DFT results

Formula & Symmetry & System & Method & Remark & Result \\
\hline
Mg$_3$SeS$_2$ & Immm & 600 K & r2SCAN & - & a-axis lattice thermal conductivity 3.2 W/m-K; κ$_L$,b 3.1 W/m-K; c-axis lattice thermal conductivity 2.7 W/m-K \\
Sm$_3$Au$_3$Bi$_4$ & I$\bar{4}$3d & - & r²SCAN+rVV10 & - & mean on-site interatomic force constant (IFC) for Sm 79 N/m; mean on-site interatomic force constant (IFC) for Au 102 N/m; mean on-site interatomic force constant (IFC) for Bi 110 N/m \\
CrVAsO6 & P42nm & - & r²SCAN+U & - & rms vibrational amplitude of chromium along a single axis at T = 298 K 0.050 Å; rms vibrational amplitude of vanadium along a single axis at T = 298 K 0.054 Å; rms vibrational amplitude of arsenic along a single axis at T = 298 K 0.049 Å; rms vibrational amplitude of oxygen along a single axis at T = 298 K 0.064 Å \\
SrRu$_2$Ge$_2$ & I4/mmm & - & r2SCAN & - & plasma frequency along the a axis 2.9 eV; ω$_p$ (E ∥ c) 2.7 eV \\
Ba$_2$RuH$_6$ & Fm$\bar{3}$m & - & r2SCAN & - & electron polaron coupling constant α 3.80; polaron binding energy for electrons 137 meV; Fröhlich polaron coupling constant for holes 7.33; effective LO phonon energy ħω_LO 34 meV \\
D03 Fe3Ga & Fm-3m & - & PBEsol & - & electrical resistivity at 300 K 12 μΩ-cm \\
CuCrF$_6$ & R$\bar{3}$ & - & r²SCAN+U & - & mean on-site interatomic force constant (IFC) for Cu 322 N/m; mean on-site interatomic force constant (IFC) for Cr 435 N/m; mean on-site interatomic force constant (IFC) for F 137 N/m \\
Cu2CdSiTe2Se2 & Fmm2 & - & r²SCAN + SOC & The undoped crystal's own electrons and holes change the coefficient by 10 μV/K or more up to 10¹⁸ per cm³ at 600 K and up to 10¹⁹ at 900 K, and the second set's often at heavier doping and lower temperature too. Those values, of which some even have their sign reversed, hang on the gap, and on giving electrons and holes the same relaxation time. r2SCAN usually makes a gap too narrow. HSE06 gives these bands a gap of 1.08 eV & undoped Seebeck coefficient α at room temperature (scattering rate ∝ DOS) -804 uV/K; undoped Seebeck coefficient α at 600 K (scattering rate ∝ DOS) -435 uV/K; undoped Seebeck coefficient α at 900 K (scattering rate ∝ DOS) -310 uV/K \\